[PBEsol] GaAl5 [P-3m1, trigonal], germanium replacing gallium, site fraction 1/4: density of states within about 0.4 eV of the Fermi energy = 0.414 states/eV per atom
[HSE12] Zr3Fe [P4/mmm, tetragonal]: density of states within about 0.4 eV of the Fermi energy = 0.737 states/eV per atom, spin polarization near EF = -4.36 %, largest local magnetic moment (spin contribution) = 2.433 Bohr magnetons
[r2SCAN] TiMo8 [I4/mmm, tetragonal], neutral interstitial hydrogen atom, 27-atom simulation cell: density of states within about 0.4 eV of the Fermi energy = 0.521 states/eV per atom
[r2SCAN] δ-AuSn [P63/mmc], Ni substituting for Au, 1 in 16 (remark: doubtful): density of states within about 0.4 eV of the Fermi energy = 0.304 states/eV per atom